{"formula": "ordered Al0.25Ga0.75Sb", "sg": "P-43m", "xc": "PBE", "GH [GPa]": 28.83, "Young's modulus E in the Hill approximation [GPa]": 71.78, "ΔE_mix vs. F-43m GaSb and F-43m AlSb [meV atom⁻¹]": 2.765}